Q: What does DFT (r2SCAN) give for a Ga atom (bonded to 4 O; 3.70 Å from the defect) at an O vacancy holding one H (charge -1; as H on metal; the missing O was bonded to 1 Ga and 3 Zn; nearest metals Zn at 1.6 Å, Zn at 1.8 Å, Ga at 1.9 Å, Zn at 2.0 Å and In at 3.4 Å) in amorphous InGaZnO4 (a-InGaZnO4) (remark: not checked against measurements; a learned potential made the glass; metals trap two of the electrons, and in HSE06 such forms are almost never as stable as charge +1; without the cell's charged background, about 0.2 eV higher per unit of positive charge; with the core hole its sign may differ)?
A: The initial-state Ga 1s binding energy relative to the average for gallium in the defect-free film is -0.28 eV and the change in the atom's initial-state Ga 1s binding energy on introducing the defect is -0.18 eV.